Si-I, sulfur–nitrogen defect pair (S_Si–N_i), charge 0, spin 1/2, about Cs symmetry, nucleus: Si with 1 S at 2.30 Å and 3 Si at 2.34 to 2.35 Å, 3.9 Å from the atom with the most spin; DD-PBE0 on HSE06 geometries (remark: the cell is far too small for this state; the isotropic part lacks core polarization); isotropic hyperfine constant a(²⁹Si): -17.8 MHz; A_dip(²⁹Si) (A∥ = A_iso + 2A_dip): -6.37 MHz
orthorhombic Sb2Se3 (Pnma), boron replacing selenium (B_Se), 4c site, 5-fold coordinated by antimony, average site–Sb distance 3.00 Å; r2SCAN+rVV10 with HSE06 band edges; (1+/3+) thermodynamic transition level above the valence band edge: 0.94 eV; (1+/3+) thermodynamic transition level below the conduction band edge: 0.47 eV; (1-/1+) thermodynamic transition level above the valence band edge: 1.00 eV; (1-/1+) thermodynamic transition level below the conduction band edge: 0.41 eV; (3-/1-) thermodynamic transition level above the valence band edge: 1.04 eV; (3-/1-) thermodynamic transition level below the conduction band edge: 0.38 eV
SiHCl3 on pristine rutile-type TiO2(110), coverage 0.87 per nm², reacted: split into SiHCl2 (on O and Ti) and Cl (on Ti), 1 Si-Cl bond opened; ωB97M-V//r2SCAN+rVV10 (remark: not checked against measurements; depends on the slab's thickness; other products may be lower); reactive adsorption energy E_ads vs. gas-phase adsorbate (more negative = stronger binding): -2.17 eV
amorphous 1:3:6 indium-gallium-zinc oxide, Ga atom (bonded to 5 O; to 4 O without the defect; 3.80 Å from the defect) at interstitial H (charge -1; as H on metal; nearest metals Zn at 1.6 Å, Zn at 1.7 Å, Zn at 2.9 Å, Zn at 3.1 Å and Zn at 3.2 Å); DFT (r2SCAN) (remark: such values missed their lab check; a learned potential made the glass; usually not the lowest form at this charge; includes a lasting rearrangement of the glass); ⁷¹Ga quadrupole coupling constant (C_Q): 15.6 MHz; η (EFG): 0.49
bare Co(0001), ordered monolayer of the carboxylic acid C8H8O2 (R-COOH → RCOO* + ½ H2, R = benzyl), 4.76 molecules per nm², 2 per cell; rev-vdW-DF2 (remark: this kind of calculation missed its lab check; such changes were mostly too negative); work function change upon coating: -1.36 eV
Al(111)/Al0.67Sc0.33N(0001)/Mo(110) capacitor, listed top to bottom, with wurtzite Al0.67Sc0.33N, short-circuited, 8 cation planes thick, ordered alloy with zigzag chains of the rarer cation, bcc Mo and fcc Al strained to fit the film, abrupt single-domain model, polarized toward the top interface, at the interface that the polarization points away from; r2SCAN+rVV10 (remark: not checked against measurements); area-normalised count of contacts from film nitrogen to electrode molybdenum: 19.3 per nm²; closest N(film)···Mo(electrode) contact: 2.07 Å; ⟨d⟩ of N(film)–Mo(electrode) contacts: 2.33 Å; area-normalised count of contacts from film aluminum to electrode molybdenum: 13.3 per nm²; closest Al(film)···Mo(electrode) contact: 2.66 Å; ⟨d⟩ of Al(film)–Mo(electrode) contacts: 2.92 Å
AlSb (F-43m) with Ge on 6.25% of the Al sites (1.1×10²¹ cm⁻³), periodic array of neutral dopants, at the undoped r2SCAN+rVV10 lattice, no spin-orbit coupling; LAK on r2SCAN geometries (remark: not checked against measurements); calculated average majority-spin in-gap impurity band energy relative to the VBM: 1.17 eV; calculated in-gap impurity band minimum above the VBM (majority spin): 0.73 eV; calculated top of the spin-up (majority) in-gap impurity band, referenced to the valence band top: 1.29 eV; fractional occupancy f of the majority-spin impurity band within the gap: 94 %; in-gap IB weight on Ge (majority spin, ↑): 20 %; total projected weight on Ge's neighbors of the in-gap impurity states in the majority spin channel: 51 %
sapphire (Al2O3), silver replacing aluminum (Ag_Al), spin-polarized, total moment 2 μB at charge state 0 and 1 μB at charge state -1; DD-r2SCAN; (1-/0) thermodynamic transition level above the valence band edge: 3.75 eV; (1-/0) thermodynamic transition level below the conduction band edge: 6.40 eV
clean rutile SnO2(110) slab, ordered monolayer of the thiol C6HF5S (R-SH → RS* + H*, R = pentafluorophenyl, H* on a surface anion), areal density 3.11 nm⁻², 2-molecule supercell; r2SCAN+rVV10 on rev-vdW-DF2 geometries (remark: this kind of calculation missed its lab check; sensitive to the slab's thickness; such changes were mostly too negative); work function shift relative to the uncoated surface, from the vacuum potential step in the absence of band bending: -0.18 eV
β-Si3N4 (0001) surface without adsorbates, Cl atom (in Cl4Si2; bonded to Si) of reacted Si2Cl6 (split into Cl4Si2 (on N and Si) and 2 × Cl (on Si)), adsorption density 0.67 nm⁻²; PBEsol ΔSCF on r2SCAN+rVV10 geometries (remark: its lab check passed, but had no case like this; the surface is metastable, as it has a lower form; other products may be lower); Cl 2p3/2 binding energy (referenced to the vacuum level of the adsorbate-free surface, calibrated to one measured line): 205.62 eV
gaseous Al(dmap)(CH3)2, dmap: 1-dimethylamino-2-propoxide; ωB97X-D3(BJ); dipole moment: 5.09 D
a-InZnO (In:Zn = 5:1), O atom (bonded to 3 In and 1 Zn at 2.06 to 2.27 Å), quenched structure 6, no defects; r2SCAN with semicore states (remark: such values missed their lab check; a learned potential made the glass); electric quadrupole coupling constant C_Q of the O-17 nucleus: -0.84 MHz
wurtzite GaN (P63mc), Al on Ga's site next to Ca on Ga's site, charge +1, spin 1, about C1 symmetry, nucleus: N with 3 Ga at 1.96 to 1.98 Å and 1 Ca at 2.27 Å, with the most spin; r2SCAN on HSE06 geometries (remark: in a test radical the isotropic part was over 25% off the all-electron value); isotropic hyperfine parameter A_iso of ¹⁴N: 19.2 MHz; ¹⁴N anisotropic hyperfine constant b (A∥ = a + 2b): 14.0 MHz
Sn-substituted AlN (P63mc, Al-site dopant fraction 2.78%, dopant concentration 1.3×10²¹ cm⁻³), neutral dopants arranged periodically, fixed undoped r2SCAN cell, without spin-orbit interaction; LAK on r2SCAN geometries (remark: not checked against measurements); shift of the valence band maximum on doping, referenced to the host atomic cores: -0.004 eV; spectral weight retained by the valence band edge: 91 %; atom-projected weight of Sn at the valence band edge EV: 1.5 %; valence band edge spin splitting (minority minus majority): 0.039 eV
inward diffusion of O at the W(100) surface, 1.2 O atoms/nm², from its most stable site on the surface to that up to 2.15 Å deep; RPBE on rescaled rev-vdW-DF2 geometries (remark: the same calculation in rev-vdW-DF2 missed its lab check); overall barrier height excluding zero-point energy: 4.99 eV
ordered Ga0.25Al0.75P (P-43m), iron replacing aluminum (Fe_Al), ordered phase of the alloy; DD-RSH-CAM (remark: this method missed its lab check on levels); spectral width of the emission at T = 300 K (e⁻ capture, initial q = 0): 0.23 eV
aqueous Si(OH)2F-OSi(OH)3 + HF2⁻ reaction (Si–O cleavage, SiO2 cluster model), 2 additional explicit water molecules, 1 M etchant, associative mechanism; ωB97M-V/SMD//B3LYP-D4 (remark: this method missed its lab check); gas-phase electronic term ΔE‡_gas of the Gibbs energy of activation at 25 °C: 90.8 kJ mol⁻¹; continuum solvation term of the activation Gibbs energy ΔG‡ at 25 °C: -58.6 kJ mol⁻¹; zero-point correction to the Gibbs free energy barrier at 25 °C: 2.7 kJ mol⁻¹; thermal enthalpy component of the free energy barrier at 25 °C: -2.5 kJ mol⁻¹; −TΔ‡S (25 °C): 5.9 kJ mol⁻¹
Ti vacancy in a stack of amorphous HfO2 and amorphous SiO2 between TiN(001) electrodes with 1.7 more O per nm², 4.2 Å inside the electrode from interface 1 (with the amorphous HfO2), at a site bonded to 6 N, 8.6×10¹³ per cm²; DFT-PBEsol (remark: one site in one model; not checked against measurements); formation energy (EF = electrode Fermi level, μ_Ti from hcp Ti): 3.58 eV
AlH(CH3)2 adsorbed on Al/Sc-terminated Al3Sc(111) precovered with 3.0 (Cp) per nm², 2.03 nm² cell; optB88-vdW//rev-vdW-DF2 (remark: the same calculation in rev-vdW-DF2 missed its lab check on clean surfaces; the surface itself rearranges; may include a further rebuilding of the surface); binding energy to the surface (negative if bound): -1.42 eV
gas-phase dissociative electron attachment e⁻ + Y(NH2)(NEtMe)2 → Y(NEtMe)2 + NH2⁻; B2GP-PLYP-D3(BJ)//ωB97X-D3(BJ) (remark: not checked against measurements); Eth (thermochemical, 0 K): 3.51 eV
reaction Si2H6* → 2 SiH3* on Si-terminated CoSi2(111) precovered with 0.7 iPr-dad per nm², 1.49 nm² cell, iPr-dad: 1,4-diisopropyl-1,4-diazabutadiene; r2SCAN+rVV10//rev-vdW-DF2 (remark: the same calculation in rev-vdW-DF2 missed its lab check on clean surfaces' barriers; the clean surface's cell may differ in width); ΔΔE_TS (covered − clean, each vs. gas phase): -0.06 eV
Ir(EtCp)(chd) adsorbed on Ir(111) precovered with 3.7 NH per nm², 1.61 nm² cell, chd: 1,3-cyclohexadiene; optB88-vdW//rev-vdW-DF2 (remark: the same calculation in rev-vdW-DF2 missed its lab check on clean surfaces; the layer has a lower arrangement that the search missed; the search may have missed a lower arrangement of the layer; it binds differently on the clean surface); E_ads − E_ads(clean surface), positive if weaker: 0.25 eV
dimerized (100) surface of Si0.5Ge0.5 with (2×1) periodicity and one chlorine atom adsorbed on each dimer atom, Ru atom (in O3Ru; bonded to 3 O, and to Ge of the surface) of reacted RuO4 (split into O2Ru (on Ge and Si), O (on Ge and Si) and O (on Si)), adsorption density 0.82 nm⁻²; r2SCAN on r2SCAN+rVV10 geometries (remark: one random arrangement of the alloy; other products may be lower); ground-state partial charge on Ru from Bader analysis: 1.08 e
gaseous TiCl2(OH)2, name: dichlorodihydroxotitanium; binary-encounter-Bethe (BEB) theory on G0W0 levels//ωB97X-D3(BJ) (remark: not checked against measurements); Maxwellian-averaged ionization rate coefficient at an electron temperature of 2 eV: 2.3e-16 m³/s; Maxwellian-averaged ionization rate coefficient at an electron temperature of 3 eV: 2.3e-15 m³/s; Maxwellian-averaged ionization rate coefficient at an electron temperature of 5 eV: 1.7e-14 m³/s; Maxwellian-averaged ionization rate coefficient at an electron temperature of 10 eV: 9.5e-14 m³/s
MoO2Cl2 adsorbed on Si-terminated Mo3Si(110) precovered with 5.9 I per nm², 1.35 nm² cell; rev-vdW-DF2 (remark: this method missed its lab check on clean surfaces; it may split as it lands; it binds differently on the clean surface); E_ads − E_ads(clean surface), positive if weaker: 2.31 eV
bixbyite In2O3 (Ia-3), C on O's site next to interstitial H, net spin 0 μB at charge +3 and 1 μB at charge +2, in a metastable form at charge +3; HISS + one-dimensional multiphonon theory with HSE06 coupling (remark: it has rearranged away from the named sites; one charge is never the lowest (negative U); from an extrapolated curve; other routes probably dominate; such values missed their lab check badly, and real capture can be far faster); direct MPE electron capture cross section at 300 K (initial charge +3): 2e-15 cm²
substitutional Cu (Si site) at the (011) twin boundary of NiSi in the MnP structure, 3.01 solutes per nm² of boundary; PBEsol + Landauer transport (remark: the same calculation in r2SCAN missed its lab check on pure metals' clean boundaries; the solute hardly binds there; the solute's site lies off the boundary plane; may not be converged); increase in resistance-area product over the clean boundary: 0.54 fΩ m²; Sharvin-corrected specific resistance: 2.32 fΩ m²; mean electron reflection probability: 56.9 %; ballistic Landauer conductance per unit area: 0.2456 ×10¹⁵ S/m²
F-decorated O vacancy near the interface of amorphous HfO2 on amorphous Al2O3, 0.1 Å deep in a-Al2O3, measured from interface 1; hybrid DFT (HSE06) (remark: one site in one model; the defect moves or rebonds away from this site; a lower structure may be missing; includes a wider rearrangement of the stack; not checked against measurements); F binding energy with EF at the valence band edge of a-HfO2 (free-atom reference, positive = bound): 1.24 eV; Eb(F) at EF = midgap of a-HfO2 (vs. free F atom, Eb > 0 means bound): 4.02 eV
a-InZnO (In:Zn = 1:2), In atom (bonded to 5 O at 2.07 to 2.25 Å), quenched structure 6, no defects; r2SCAN with semicore states (remark: such values missed their lab check, which had only other elements; a learned potential made the glass); ¹¹⁵In C_Q: -244 MHz
HfO2:(La,W) in the polar Pca2₁ phase, on 6.25% and 3.12% of cation sites respectively, zero stress, single Hf29La2WO64 SQS, single domain, axis 1 ∥ long axis, axis 3 ∥ P (fluorite reference); hybrid DFT (HSE06) (remark: not checked against measurements); stiffness matrix element C44: 91 GPa; stiffness matrix element C55: 74 GPa; stiffness matrix element C66: 116 GPa
one Br atom on free-standing monolayer h-BN with a four-atom hole (one B and its three neighbours); r2SCAN+rVV10 (remark: bonds of the sheet break open); zero-point correction to the translocation barrier relative to the initial adsorption site: 0.01 eV
tetragonal (P42/nmc) Hf0.5Zr0.5O2 with Ba on 3.12% of the cation sites and Ta on 6.25% of the cation sites, stress-free, one quasi-random Zr15Hf14Ta2BaO64 cell; DFT-PBEsol (remark: the same calculation in r2SCAN+rVV10 missed its lab check; the tetragonal cell is distorted, and is tetragonal only on average); orientationally averaged static dielectric constant, clamped cell: 39.6; lowest principal static κ at fixed strain: 21.3; intermediate principal value of the clamped static dielectric tensor: 43.9; largest principal static dielectric constant at fixed strain: 53.5